Computed values

Within ωB97X-D3(BJ), the gas-phase abstraction Ir(acac)(CO)2 + OH → Ir(CH3C(O)CHC(CH2)O)(CO)2 + H2O (acac: acetylacetonate) is found to have a q_Ir (Hirshfeld, product 1) of 0.09 e, an O-H distance (new bond, second product) of 0.96 Å, a Mayer bond order (MBO) of the newly formed O–H bond in the second product of 1.00 and a charge on the oxygen centre in the second product by Hirshfeld partitioning of -0.33 e.